crystal; case; method; remark; core-level Ge 3d5/2 binding energy (from the vacuum level, calibrated to one measured line) [eV]; core-level Ge 3d5/2 binding-energy shift (relative to the substrate's own line) [eV]; initial-state part of the Ge 3d5/2 shift (relative to the substrate's own line) [eV]; final-state (screening) part of the Ge 3d5/2 shift (relative to the substrate's own line) [eV]
Ge(100)-(2×1) with one OH and one H coadsorbed on each dimer in a non-alternating arrangement along the row; "surface Ge atom (bonded to 4 Ge; 2.9 Å below the surface's top heavy atom; one of 8 alike)"; r²SCAN ΔSCF on r²SCAN+rVV10 geometries; a 3p hole stands in for the 3d one; 33.77; -0.07; -0.09; 0.02